rhombohedral BeZn3S2Se2 (11-20) (R3m, no. 160), thickness t = 7.6 Å by SG4 -> calculated VBM–CBM gap 2.47 eV
GdF3 (Pnma), (010) surface, 7.0 Å film by GGA-PBEsol -> magnetization M 1.75 μB/atom
YFeF6 (C2/m), (100) surface, 10.5 Å film by LDA -> IP 8.66 eV
rhombohedral Ca2MnI6 (R-3, no. 148), atomically thin sheet, 1L by HSE -> highest spin moment of any atom 4.554 Bohr magnetons
orthorhombic WSO2 (Cmmm, no. 65) by r²SCAN -> avg. distance from S to its 2 NNs 2.288 Å
Sc3PtC (Imma), neutral Pt-on-Sc antisite (15-fold site), 30-atom cell, from the pure elements by r2SCAN+D3(BJ) -> formation energy 0.12 eV
monoclinic Cs2SrSn2Se4 (C2/m, no. 12) by HISS -> electron band mass 0.35 m_0
MnP-type ZrTe (110) (Pnma, no. 62), thickness t = 10.0 Å by WC -> average DOS within approximately ±0.2 eV of the Fermi level 0.841 states/eV per atom